According to HSEsol, HfRuIrAl in F-43m (-1% [111] uniaxial strain) has a calculated band gap of 0.53 eV.